Simulation summary

According to harmonic transition-state theory on optB88-vdW//rev-vdW-DF2, the reaction CH3OH* → CH2OH* + H* on Al-terminated Al3Ta(110) (remark: the same calculation in rev-vdW-DF2 missed its lab check on barriers; a lower minimum than the products' lies just after the saddle) has a lg(k<sub>rev</sub>/s⁻¹) at 300 °C, site-normalised, unit coverages of 1.2.
According to LAK on r2SCAN geometries, a Zn atom (bonded to 4 O; to 5 O without the defect; 2.72 Å from the defect) at an O vacancy (charge +2; the missing O was bonded to 1 In, 1 Ga and 2 Zn; nearest metals Zn at 2.1 Å, In at 2.5 Å, Ga at 2.6 Å, Zn at 2.7 Å and Zn at 3.5 Å) in amorphous InGaZnO_x (In/Ga/Zn molar ratio 4/2/3) (remark: such values missed their lab check; a learned potential made the glass; includes a lasting rearrangement of the glass) has an electric quadrupole interaction constant C_Q(⁶⁷Zn) of 32.2 MHz.
According to transition-state theory on r2SCAN+rVV10, the reaction Ru(dmbd)(CO)3 → Ru(CO)3* + dmbd* (Ru(dmbd)(CO)3 = tricarbonyl(2,3-dimethylbutadiene)ruthenium) at a full inhibitor layer of ethanol (bound by EtOH → C2H5O* + ½ H2; 4.7 per nm²), less one molecule per cell, on clean Cu(111) surface (surface cell area 1.48 nm², p = 10 Pa) (remark: not checked against measurements; from a constrained structure, not a true saddle; the inhibitors move aside, over an unknown barrier; with estimated vibrations) has an E<sub>a</sub>(from adsorbed state, 250 °C) in the Arrhenius rate law of 0.35 eV, a base-10 logarithm of the Arrhenius A factor for reaction from the adsorbed precursor state in s⁻¹ at 250 °C of 11.1, a log10 of the forward rate constant from the adsorbed state (s⁻¹) at 250 °C of 7.7, a common logarithm of the rate coefficient for the reverse process (per second) at 250 °C of 5.7 and a log10(r<sub>fwd</sub> / s⁻¹) per site at 250 °C, reverse reaction neglected of -0.7.
According to PBEsol ΔSCF on HSE06 geometries, a Si atom (bonded to 4 O at 1.59 to 1.63 Å; 2.9 Å from the defect's centre; 1.6 Å into the amorphous SiO2 from the interface) at an O vacancy (charge +2; 0.7 Å into the amorphous SiO2 from the interface) in a stack of o-Hf<sub>0.5</sub>Zr<sub>0.5</sub>O<sub>2</sub>(100)/a-SiO<sub>2</sub> heterostructure (remark: atoms' shifts narrowly missed their lab check; one small model of the interface; the alloy is an ordered stand-in; atoms move off their sites; the frozen core made Si's shifts 12% too large in test molecules) has a ΔBE (Si 2p, same atom, with defect minus without) of 0.69 eV, a Si 2p initial-state shift referenced to the same atom without the defect of 0.54 eV and a final-state contribution to the Si 2p core-level shift relative to the same atom without the defect of 0.15 eV.
According to DFT-r2SCAN, HfO<sub>2</sub> (polar orthorhombic, No. 29) doped with Ca and Mo on 6.25% and 6.25% of the cation sites respectively (cell relaxed to zero stress, single Hf<sub>28</sub>Ca<sub>2</sub>Mo<sub>2</sub>O<sub>64</sub> SQS, all units switched together through Pbcm, oxygen penetrating the cation planes) (remark: the same calculation in r2SCAN+rVV10 missed its lab check; real films switch at far lower fields) has an E<sub>c</sub>,int from the path's maximum slope, forward direction of 18.7 MV/cm and an ideal coercive field from the steepest point of the switching energy profile, backward of 17.5 MV/cm.
At the r2SCAN+rVV10 on rev-vdW-DF2 geometries level, an ordered monolayer of the thiol C11H24OS (R-SH → RS* + H*, R = 11-hydroxyundecyl, H* on a surface anion) on clean (001) surface of monoclinic WO<sub>3</sub> (3.69 molecules/nm², 2 per cell) (remark: this kind of calculation missed its lab check; such changes were mostly too negative; protons moved, so the layer isn't quite the equation's product) shows a work function shift relative to the uncoated surface, from the vacuum potential step in the absence of band bending of -1.42 eV.
At the r2SCAN-D4//ωB97X-D3(BJ) level, the gas-phase dissociative ionization e⁻ + CoCl(tmeda) → Co(tmeda) + Cl⁺ + 2 e⁻ (tmeda: tetramethylethylenediamine) (remark: not checked against measurements; a ground state's spin is unsure) shows a thermochemical onset at 0 K of 18.15 eV.
At the r2SCAN+rVV10 level, Y-substituted wurtzite AlN (16.7% cation-site substitution) ((0001) epitaxial film, +3% biaxial strain, alloy modeled by one Al<sub>40</sub>Y<sub>8</sub>N<sub>48</sub> SQS) shows a CN_eff(Al) of 3.9, an average bond length of Al of 1.932 Å, a CN_eff(Y) of 4.2, an average bond length of Y of 2.246 Å, a CN_eff(N) of 3.7 and an average bond length of N of 1.951 Å.
At the PBEsol + Boltzmann transport with a constant mean free path level, Sc3NiC4 (Immm) (r2SCAN structure, axes a < b < c) (remark: the same calculation in r2SCAN missed its lab check; the mean Hall coefficient's sign depends on the scattering that is assumed; so anisotropic that a polycrystal's value can lie far from the mean) shows an ordinary Hall coefficient R<sub>0</sub> at 295 K in a weak field parallel to a (negative for electron-like carriers) of -6.46 ×10⁻¹⁰ m³/C, a weak-field ordinary Hall coefficient at 295 K with the magnetic field along the b axis of 1.18 ×10⁻¹⁰ m³/C, a low-field ordinary Hall coeff. (295 K, B ∥ c, n-type negative) of 3.44 ×10⁻¹⁰ m³/C and an orientationally averaged weak-field ordinary Hall coefficient at 295 K of -0.613 ×10⁻¹⁰ m³/C.
According to ωB97M-V//ωB97X-D3(BJ), the gas-phase dissociative ionization e⁻ + Co(acac)2 → Co(acac) + acac⁺ (rearranged) + 2 e⁻ (acac: acetylacetonato) (remark: not checked against measurements) has a thermochemical onset at 0 K of 12.83 eV.
According to DFT-r2SCAN, an O atom (bonded to 2 Ga and 1 Zn; 3.38 Å from the defect) at an O vacancy (charge 0; the missing O was bonded to 3 Ga; nearest metals Ga at 1.5 Å, Ga at 1.9 Å, Ga at 2.5 Å, Ga at 3.1 Å and Ga at 3.5 Å) in amorphous Ga-Zn oxide (Ga:Zn = 5:1) (remark: such values missed their lab check; a learned potential made the glass) has a ¹⁷O C_Q of 5.43 MHz and an electric field gradient asymmetry parameter of 0.28.
At the harmonic transition-state theory on optB88-vdW//rev-vdW-DF2 level, the dissociation step Al(CH<sub>3</sub>)(a) → Al(a) + CH<sub>3</sub>(a) on molybdenum (111) (remark: the same calculation in rev-vdW-DF2 missed its lab check on barriers) shows a lg(k<sub>fwd</sub>/s⁻¹) at 200 °C of 11.2, a lg(k<sub>fwd</sub>/s⁻¹) at 300 °C of 11.6, a lg(k<sub>fwd</sub>/s⁻¹) at 400 °C of 11.9 and a lg(k<sub>rev</sub>/s⁻¹) at 300 °C, site-normalised, unit coverages of 10.1.